First-principles data

GaPSeS$_{3}$ (space group P1, triclinic), H in an interstitial position by r2SCAN with HSE06 band edges (remark: further charges may be stable) → zero-phonon line for hole capture in charge state -1 1.74 eV, Franck–Condon relaxation energy on hole trapping by the -1 charge state 0.83 eV, peak emission energy E$_{em}$ for hole capture at charge -1 (if radiative) 0.91 eV, full width at half maximum of the emission band at 300 K for hole capture at charge -1 0.53 eV
zinc metavanadate (ZnV$_{2}$O$_{6}$) (space group Pbcn, orthorhombic), Si atom occupying a vanadium lattice site by r2SCAN with HSE06 band edges (remark: further charges may be stable) → ZPL of the conduction-band-to-defect transition (initial charge state 0) 2.19 eV, d$_{FC}$ (electron capture, initial charge state 0) 0.87 eV, mean phonon energy ħω for electron capture at q = 0 59 meV, lower bound to the Huang-Rhys S factor for electron capture at a centre in charge state 0 14.9, classical ΔE$_{b}$ for nonradiative electron capture at charge 0 0.50 eV, vertical emission energy for radiative electron capture by the 0 state 1.32 eV